First-principles data

According to DFT (r2SCAN), an O atom (neighbours Ga at 1.78 Å (which has 4 O), In at 2.11 Å (5 O), In at 2.15 Å (6 O); 2.78 Å from the defect) at an O vacancy holding one H (charge +1; as H on metal; the missing O was bonded to 3 Ga; nearest metals Ga at 1.6 Å, Ga at 2.8 Å, Ga at 2.9 Å, In at 3.1 Å and Ga at 3.5 Å) in amorphous indium gallium oxide with an atomic In:Ga ratio of 1:2 (remark: such values missed their lab check; a learned potential made the glass) has an electric quadrupole coupling constant C_Q of the O-17 nucleus of 4.79 MHz and an EFG asymmetry parameter η of 0.76.
At the DFT (r2SCAN) level, an O atom (bonded to 4 In; 3.09 Å from the defect) (the higher in coupling of 2 such) at an O vacancy holding two H (charge +2; as one H on metal and a hydroxyl; the missing O was bonded to 2 In and 1 Ga; nearest metals Ga at 1.8 Å, In at 2.0 Å, In at 2.3 Å, In at 3.2 Å and In at 3.5 Å) in amorphous multicomponent oxide with In, Ga and Zn cations in a mole ratio of 10:1:1 (remark: such values missed their lab check; a learned potential made the glass) shows an electric quadrupole coupling constant C_Q of the O-17 nucleus of 1.98 MHz and an EFG asymmetry parameter η of 0.27.
At the HSE06 on r2SCAN geometries level, an O atom (bonded to 3 Zn; 3.39 Å from the defect) at an O vacancy holding one H (charge +1; as H on metal; the missing O was bonded to 2 Ga and 1 Zn; nearest metals Ga at 1.8 Å, Ga at 1.8 Å, Zn at 2.6 Å, Zn at 3.2 Å and Ga at 3.4 Å) in amorphous multicomponent oxide with In, Ga and Zn cations in a mole ratio of 1:3:6 (remark: such values missed their lab check; a learned potential made the glass) shows an electric quadrupole coupling constant C_Q of the O-17 nucleus of 4.17 MHz.
At the r2SCAN with semicore states level, an O atom (bonded to 1 In, 1 Ga and 1 Zn at 1.87 to 2.13 Å) in amorphous In-Ga-Zn oxide (In:Ga:Zn = 3:1:1) (defect-free, quenched sample 7) (remark: such values missed their lab check; a learned potential made the glass) shows an electric quadrupole coupling constant C_Q of the O-17 nucleus of 4.28 MHz.
At the DFT (r2SCAN) level, an O atom (of a hydroxyl; neighbours In at 2.18 Å (which has 5 O), In at 2.18 Å (6 O); H at 0.968 Å; 0.97 Å from the defect) at interstitial H (charge -1; as a hydroxyl; nearest metals In at 2.5 Å, In at 2.6 Å, In at 2.7 Å, Ga at 2.8 Å and Ga at 3.1 Å) in amorphous indium gallium oxide with an atomic In:Ga ratio of 2:1 (remark: such values missed their lab check; a learned potential made the glass; metals trap two of the electrons, and in HSE06 such forms are almost never as stable as charge +1; includes a lasting rearrangement of the glass; the sign means little, as η is near 1) shows an electric quadrupole coupling constant C_Q of the O-17 nucleus of 6.98 MHz and an EFG asymmetry parameter η of 0.84.
At the HSE06 on r2SCAN geometries level, an O atom (bonded to 1 In and 2 Ga; 3.07 Å from the defect) (the lower in coupling of 2 such) at interstitial H (charge -1; as H on metal; nearest metals Ga at 1.5 Å, In at 2.3 Å, Ga at 3.2 Å, In at 3.3 Å and Ga at 3.3 Å) in amorphous indium gallium oxide with an atomic In:Ga ratio of 1:1 (remark: such values missed their lab check; a learned potential made the glass; usually not the lowest form at this charge) shows an electric quadrupole coupling constant C_Q of the O-17 nucleus of 4.94 MHz.
At the LAK on r2SCAN geometries level, an O atom (bonded to 3 Ga; 3.24 Å from the defect) at an O vacancy holding two H (charge 0; as two H on metals; the missing O was bonded to 3 Ga; nearest metals Ga at 1.7 Å, Ga at 2.1 Å, Ga at 2.9 Å, Ga at 3.2 Å and Ga at 3.5 Å) in amorphous Ga2O3 (remark: such values missed their lab check; a learned potential made the glass) shows an electric quadrupole coupling constant C_Q of the O-17 nucleus of 5.23 MHz.
At the LAK on r2SCAN geometries level, an O atom (bonded to 4 Zn; 3.14 Å from the defect) at an O vacancy holding two H (charge +2; as one H on metal and a hydroxyl; the missing O was bonded to 1 In and 3 Zn; nearest metals Zn at 1.7 Å, In at 1.9 Å, Zn at 2.2 Å, Zn at 2.7 Å and In at 3.3 Å) in amorphous indium zinc oxide with an atomic In:Zn ratio of 1:2 (remark: such values missed their lab check; a learned potential made the glass; the sign means little, as η is near 1) shows an electric quadrupole coupling constant C_Q of the O-17 nucleus of 2.39 MHz.
According to HSE06 on r2SCAN geometries, an O atom (neighbours In at 2.03 Å (which has 5 O), In at 2.12 Å (5 O), In at 2.17 Å (5 O); 2.7 Å from the defect) at an O vacancy (charge 0; the missing O was bonded to 3 In; nearest metals In at 1.7 Å, In at 2.1 Å, In at 2.5 Å, In at 3.1 Å and In at 3.1 Å) in amorphous multicomponent oxide with In, Ga and Zn cations in a mole ratio of 4:1:1 (remark: such values missed their lab check; a learned potential made the glass; it may ionize in a larger cell) has an electric quadrupole coupling constant C_Q of the O-17 nucleus of 5.44 MHz and an EFG asymmetry parameter η of 0.42.
According to HSE06 on r2SCAN geometries, an O atom (bonded to 2 In and 1 Ga; 3.16 Å from the defect) at an O vacancy (charge 0; the missing O was bonded to 1 In and 2 Ga; nearest metals In at 1.7 Å, Ga at 1.8 Å, Ga at 2.6 Å, Ga at 3.1 Å and In at 3.8 Å) in amorphous multicomponent oxide with In, Ga and Zn cations in a mole ratio of 3:2:1 (remark: such values missed their lab check; a learned potential made the glass) has an electric quadrupole coupling constant C_Q of the O-17 nucleus of 4.21 MHz.
At the HSE06 on r2SCAN geometries level, an O atom (bonded to 3 Zn; 3.44 Å from the defect) at interstitial H (charge -1; as a hydroxyl; nearest metals Zn at 2.4 Å, Ga at 2.6 Å, Zn at 2.6 Å, Ga at 2.6 Å and Zn at 3.0 Å) in amorphous gallium zinc oxide with an atomic Ga:Zn ratio of 1:2 (remark: such values missed their lab check; a learned potential made the glass; metals trap two of the electrons, and in HSE06 such forms are almost never as stable as charge +1) shows an electric quadrupole coupling constant C_Q of the O-17 nucleus of 5.01 MHz.
At the HSE06 on r2SCAN geometries level, an O atom (bonded to 3 Ga; 2.78 Å from the defect) at an O vacancy (charge +2; the missing O was bonded to 3 Ga; nearest metals Ga at 1.8 Å, Ga at 2.3 Å, Ga at 2.4 Å, Ga at 2.5 Å and In at 3.5 Å) in amorphous In-Ga oxide (In:Ga = 1:5) (remark: such values missed their lab check; a learned potential made the glass) shows an electric quadrupole coupling constant C_Q of the O-17 nucleus of 4.46 MHz.